DFT results

Within r2SCAN, an O atom (neighbours Ga at 1.93 Å (which has 5 O), In at 2.27 Å (5 O), In at 2.28 Å (7 O), In at 2.34 Å (6 O); H at 1.87 Å; 1.87 Å from the defect) at interstitial H (charge 0; as H on metal; nearest metals In at 2.1 Å, Ga at 2.7 Å, In at 2.8 Å, In at 3.2 Å and Ga at 3.2 Å) in amorphous In-Ga oxide (In:Ga = 2:1) (remark: a learned potential made the glass; the structure isn't a minimum in HSE06; this form is never the stable one in HSE06) is found to have a net s spin on the atom (in its PAW sphere) of 0.012 electrons and a net p spin on the atom (in its PAW sphere) of 0.210 electrons.

Within rev-vdW-DF2, Cl abstraction from adsorbed cyclo[CH(SiCl2)CHCHCHCH] giving adsorbed cyclo[CH(SiCl)CHCHCHCH] and adsorbed Cl on Si-terminated C54-TiSi2(111) is found to have a Cl-Si distance in the transition state (breaking bond) of 2.84 Å, a magnitude of the transition state's imaginary frequency (rigid slab) of 25 cm-1, a net Bader charge on the adsorbate in the transition state of -0.74 e and a zero-point correction to the forward barrier of -0.02 eV.

A Ta atom (bonded to 5 Cl, and to 3 O of the surface) of intact adsorbed TaCl5 on pristine α-Al2O3(0001) (0.73 nm⁻² coverage) was studied in HSE06 ΔSCF on r2SCAN+rVV10 geometries (remark: its lab check passed, but had no case like this; its calibration, in a metal, may not carry over; less sure, as electrons probably drifted into a level that the hole pulls down; less sure for a transition metal in a compound), where its core-level Ta 4f7/2 binding energy (from the vacuum level of the adsorbate-free surface, calibrated to one measured line) equals 32.49 eV.

Ir(CH2CHCH2)2(CH2CHCH)* → Ir(CH2CHCH2)2* + CH2CHCH* over the Si-terminated (011) facet of IrSi (b < a < c) was studied in optB88-vdW//rev-vdW-DF2 (remark: this method puts whole depositions too far uphill), where its reaction energy (each species adsorbed separately) equals -0.62 eV.

Within r2SCAN, an O atom (bonded to 1 In and 2 Ga; 2.56 Å from the defect) at interstitial H (charge -1; as H on metal; nearest metals In at 1.8 Å, Zn at 2.2 Å, Zn at 2.9 Å, Zn at 2.9 Å and Ga at 3.1 Å) in amorphous In-Ga-Zn oxide (In:Ga:Zn = 1:3:2) (remark: such values missed their lab check; a learned potential made the glass; usually not the lowest form at this charge; includes a lasting rearrangement of the glass) is found to have a quadrupole coupling C_Q of ¹⁷O of 4.64 MHz and a field-gradient asymmetry η of 0.49.

Within LAK on r2SCAN geometries, an O atom (neighbours Ga at 1.86 Å (which has 4 O), Ga at 1.87 Å (3 O), Ga at 1.91 Å (4 O); 3.36 Å from the defect) at an O vacancy holding one H (charge 0; as H on metal; the missing O was bonded to 3 Ga; nearest metals Ga at 1.7 Å, Ga at 2.0 Å, Ga at 2.2 Å, Ga at 3.0 Å and Ga at 3.4 Å) in Ga2O3 in the amorphous state (remark: a learned potential made the glass; this form is never the stable one in HSE06) is found to have a net s spin on the atom (in its PAW sphere) of 0.008 electrons and a net p spin on the atom (in its PAW sphere) of 0.063 electrons.

Within LDA, wurtzite AlN with Be on 16.7% of the cation sites and Zr on 16.7% of the cation sites (stress-free, one quasi-random Al32Be8Zr8N48 cell) is found to have a longitudinal sound speed along c at open circuit of 8.82 km/s.

Within DD-PBE0 on HSE06 geometries, the P vacancy (V_P) in zinc-blende GaP [F-43m, no. 216] (charge -2, spin 1/2, about C2 symmetry, nucleus: P with 4 Ga at 2.34 to 2.41 Å, 2.41 Å from the atom with the most spin, mean of 2 alike) (remark: this charge is never the stable one) is found to have a net spin on the atom (in its Voronoi cell) of 0.037 electrons.